AlN, P dopant on an Al site (P_{Al}), net spin 1 μB at charge +1 and 0 μB at charge 0, in a metastable form at charge 0 | HSE (remark: one charge is never the lowest (negative U); one vibration describes it poorly; such values missed their lab check) | mean number of phonons emitted (Huang–Rhys factor) on relaxing in charge state +1 from the charge 0 geometry 38 | effective phonon energy ħΩ in charge state +1, along the +1/0 configuration coordinate 52 meV | mean number of phonons emitted (Huang–Rhys factor) on relaxing in charge state 0 from the charge +1 geometry 48 | effective phonon energy ħΩ in charge state 0, along the +1/0 configuration coordinate 43 meV | spectral width of the emission at T = 0 K (h⁺ capture, initial q = 0) 0.54 eV
α-quartz SiO2 (P3221), S-F pair (S_{O}–F_{O}), net spin 1 μB at charge 0 and 0 μB at charge -1, in a metastable form at charge -1 | HISS (remark: one charge is never the lowest (negative U); one vibration describes it poorly; such values missed their lab check) | mean number of phonons emitted (Huang–Rhys factor) on relaxing in charge state 0 from the charge -1 geometry 130 | effective phonon energy ħΩ in charge state 0, along the 0/-1 configuration coordinate 20 meV | mean number of phonons emitted (Huang–Rhys factor) on relaxing in charge state -1 from the charge 0 geometry 58 | effective phonon energy ħΩ in charge state -1, along the 0/-1 configuration coordinate 26 meV | luminescence band width at 0 K for capture of an electron by the defect with charge 0 0.51 eV | spectral width of the emission at T = 0 K (h⁺ capture, initial q = -1) 0.65 eV
cassiterite (SnO2), S dopant on an O site (S_{O}), net spin 0 μB at charge +2 and 1 μB at charge +1, in a metastable form at charge +2 | HSE (remark: one charge is never the lowest (negative U); a lower electronic state was found; one vibration describes it poorly; such values missed their lab check) | mean number of phonons emitted (Huang–Rhys factor) on relaxing in charge state +2 from the charge +1 geometry 34 | effective phonon energy ħΩ in charge state +2, along the +2/+1 configuration coordinate 61 meV | effective phonon energy ħΩ in charge state +1, along the +2/+1 configuration coordinate 29 meV
monoclinic HfO2, H-Ti pair (H_{i}–Ti_{Hf}), net spin 0 μB at charge -1 and 1 μB at charge -2, in a metastable form at charge -2 | HISS (remark: one charge is never the lowest (negative U); the pair isn't bound at some charges; one vibration describes it poorly; such values missed their lab check) | mean number of phonons emitted (Huang–Rhys factor) on relaxing in charge state -1 from the charge -2 geometry 34 | effective phonon energy ħΩ in charge state -1, along the -1/-2 configuration coordinate 48 meV | mean number of phonons emitted (Huang–Rhys factor) on relaxing in charge state -2 from the charge -1 geometry 28 | effective phonon energy ħΩ in charge state -2, along the -1/-2 configuration coordinate 46 meV
beta-Si3N4 (P63/m), H-Al pair (H_{i}–Al_{Si}), net spin 1 μB at charge -1 and 0 μB at charge -2 | DD-r2SCAN (remark: one charge is never the lowest (negative U); it has rearranged away from the named sites; the pair isn't bound at some charges; one vibration describes it poorly; such values missed their lab check) | mean number of phonons emitted (Huang–Rhys factor) on relaxing in charge state -1 from the charge -2 geometry 39 | effective phonon energy ħΩ in charge state -1, along the -1/-2 configuration coordinate 55 meV | mean number of phonons emitted (Huang–Rhys factor) on relaxing in charge state -2 from the charge -1 geometry 16 | effective phonon energy ħΩ in charge state -2, along the -1/-2 configuration coordinate 103 meV | luminescence band width at 0 K for capture of an electron by the defect with charge -1 0.47 eV | spectral width of the emission at T = 0 K (h⁺ capture, initial q = -2) 0.64 eV
cubic In2O3, O-H pair (O_{i}–H_{i}), net spin 0 μB at charge +1 and 1 μB at charge 0, in a metastable form at charge +1 | DD-r2SCAN (remark: a lower electronic state was found; one charge is never the lowest (negative U); one vibration describes it poorly; such values missed their lab check) | mean number of phonons emitted (Huang–Rhys factor) on relaxing in charge state +1 from the charge 0 geometry 62 | effective phonon energy ħΩ in charge state +1, along the +1/0 configuration coordinate 43 meV | effective phonon energy ħΩ in charge state 0, along the +1/0 configuration coordinate 34 meV
GaN, H-Fe pair (H_{i}–Fe_{Ga}), net spin 5 μB at charge +1 and 4 μB at charge 0, in a metastable form at charge +1 | DD-r2SCAN (remark: one vibration describes it poorly; such values missed their lab check) | mean number of phonons emitted (Huang–Rhys factor) on relaxing in charge state +1 from the charge 0 geometry 12 | effective phonon energy ħΩ in charge state +1, along the +1/0 configuration coordinate 54 meV | mean number of phonons emitted (Huang–Rhys factor) on relaxing in charge state 0 from the charge +1 geometry 23 | effective phonon energy ħΩ in charge state 0, along the +1/0 configuration coordinate 56 meV | spectral width of the emission at T = 0 K (h⁺ capture, initial q = 0) 0.28 eV
monoclinic ZrO2 (P21/c), N dopant on an O site (N_{O}), on the O site with 3 Zr neighbours at a mean 2.09 Å, net spin 0 μB at charge +3 and 1 μB at charge +2, in a metastable form at charge +2 | HSE (remark: one charge is never the lowest (negative U); the spin is unsure; a lower electronic state was found; one vibration describes it poorly; from an extrapolated curve; such values missed their lab check) | mean number of phonons emitted (Huang–Rhys factor) on relaxing in charge state +2 from the charge +3 geometry 110
ZnTe, Cl dopant on a Te site (Cl_{Te}), net spin 1 μB at charge 0 and 0 μB at charge -1 | r²SCAN (remark: one charge is never the lowest (negative U); one vibration describes it poorly; from an extrapolated curve; such values missed their lab check) | mean number of phonons emitted (Huang–Rhys factor) on relaxing in charge state -1 from the charge 0 geometry 73
ordered Hf0.5Zr0.5O2 (Pc), N interstitial (N_{i}), net spin 0 μB at charge +1 and 1 μB at charge 0 | r²SCAN (remark: one vibration describes it poorly; such values missed their lab check) | mean number of phonons emitted (Huang–Rhys factor) on relaxing in charge state +1 from the charge 0 geometry 23 | effective phonon energy ħΩ in charge state +1, along the +1/0 configuration coordinate 54 meV | effective phonon energy ħΩ in charge state 0, along the +1/0 configuration coordinate 33 meV